{"formula": "hexagonal La2O3", "case": "Hf_La-V_O complex, charge 0, spin 1/2, on the O site with 4 La at a mean 2.39 Å, about Cs symmetry, nucleus: La with 7 O at 2.36 to 2.70 Å, 3.76 Å from the atom with the most spin", "xc": "HSE06", "remark": "hardly checked against measurements for such a metal; this charge is never the stable one; the orbital term is left out, and may be large; the isotropic part lacks core polarization", "¹³⁹La isotropic hyperfine coupling constant [MHz]": 14.1, "anisotropic HF constant b of ¹³⁹La (defined by A∥ = a + 2b) [MHz]": 1.86}